{"compound": "CuPt-ordered In₀.₅Ga₀.₅Sb", "system": "(112̄0) surface plane, 11.4-Å-thick slab", "method": "PET-MAD-S 1.6 (machine-learned potential)", "E_surf [J m⁻²]": 0.48}